Computed values

CaCSbF (Pm); r²SCAN; E_f -1.79 eV atom⁻¹
Ba3LaCuAs4 (P21/c); r²SCAN; E_f -1.22 eV atom⁻¹